Task: estimate the r2SCAN+rVV10 result for one Ar atom in carbon-bridged OSG (SiCOH) with bridging CH₂:O = 1:3 (model Si₃₂C₁₆O₄₈H₃₂) (at one cell's lowest site, centred 2.75 Å from the nearest atom of the undisturbed glass, closest contact Ar to H 2.84 Å, at rest) (remark: the glass is a bond-switching model).
Answer: net charge on the Ar atom by Bader partitioning -0.01 e, maximum displacement magnitude among the glass matrix atoms 0.12 Å and strain energy stored in the glass 0.00 eV

Q: What does RPBE//rev-vdW-DF2 give for the reaction cyclo[C(CH2CH3)(Si)CHCHCHCH]* → (EtCp)* + Si* on Ni/Si-terminated NiSi(010) (axes b < a < c) (remark: not checked against measurements)?
A: The surface reaction energy ΔE, each adsorbate in its own cell is -0.47 eV.

Q: What does RPBE//rev-vdW-DF2 give for the reaction CH3C(CH)O* → CH3CCH* + O* on Al/Rh-terminated RhAl(110) (remark: not checked against measurements)?
A: The surface reaction energy ΔE, each adsorbate in its own cell is -0.46 eV.

Q: What does r2SCAN + T-matrix and Boltzmann transport give for a vacancy on Si's site in 4H-silicon carbide (4H polytype, hexagonal (h) Si site, charge +2, no free-carrier scattering, 1e20 defects/cm³, 300 K, relaxation-time approximation) (remark: this method missed its lab check on dopants that give free carriers; the defect's scattering is probably a little low; the change in the bonds probably reaches beyond the atoms calculated; a lower structure may have been missed; this charge state may not be the stable one; sensitive to a small gap between the defect's levels)?
A: The upper cutoff frequency for 50% of the cumulative phonon thermal conductivity is 2.4 THz and the cutoff phonon mean free path for 50% accumulation of κ_lat is 1700 nm.